{"formula": "MgSnN2", "sg": "P3m1, No. 156", "xc": "RPBE", "volume [Å³ per atom]": 15.2}
{"formula": "rock-salt LaSb", "sg": "Fm-3m", "case": "at 0.5 GPa", "xc": "DFT (r2SCAN)", "density of states within about 0.2 eV of the Fermi level [states/eV per atom]": 0.078}
{"formula": "Fe2PtNi5", "sg": "P4/mmm, No. 123", "case": "+0.5% uniaxial strain parallel to [001]", "xc": "DFT (PBEsol)", "volume [Å³ per atom]": 11.3}
{"formula": "CoNiSi2", "sg": "P2_1, No. 4", "case": "-2.4% uniaxial strain parallel to [100]", "xc": "DFT (PBEsol)", "longest distance from Ni to its first shell of neighbours [Å]": 2.746, "mean transverse strain [%]": 0.796}
{"formula": "Pt2NiCu", "sg": "P-6m2", "xc": "EAM (force field)", "volume [Å³ per atom]": 12.6}
{"formula": "SiBiI", "sg": "P3m1, No. 156", "xc": "DFT (r2SCAN)", "density of states within about 0.2 eV of the Fermi level [states/eV per atom]": 0.522, "mean Fermi velocity [10⁵ m/s]": 5.536}
{"formula": "Ca2ScVO6", "sg": "P21/c", "xc": "CHGNet 0.3.0 (machine-learned potential)", "bulk modulus [GPa]": 138}
{"formula": "Ni3Ga2Sb2", "sg": "C2/m", "xc": "DFT (r2SCAN)", "density of states within about 0.2 eV of the Fermi level [states/eV per atom]": 0.442}
{"formula": "Ni2H", "sg": "R-3m, No. 166", "case": "-1% uniaxial strain parallel to [0001]", "xc": "DFT (PBE)", "volume [Å³ per atom]": 7.9}
{"formula": "Ga2AlAs3", "sg": "P3m1, No. 156", "case": "biaxial ε∥ = +1.6%, (0001) plane", "xc": "DFT (PBE)", "volume [Å³ per atom]": 24.3}
{"formula": "CaF2-type CoSi2", "xc": "DFT (PBEsol)", "density of states at the Fermi level [states/eV per atom]": 0.339, "mean Fermi velocity [10⁵ m/s]": 7.614, "shear modulus (Hill average) [GPa]": 72.93, "Young's modulus (Hill average) [GPa]": 194.5, "elastic constant C11 [GPa]": 262.3, "elastic constant C12 [GPa]": 160.9, "experiment": "Young's modulus = 160 GPa, C11 = 225 GPa (single crystal, 298 K, ultrasonic), C12 = 138 GPa (single crystal, 298 K, ultrasonic)"}
{"formula": "Na3SbS3", "sg": "R3c, No. 161", "xc": "HSE06@PBE", "calculated band gap [eV]": 3.28}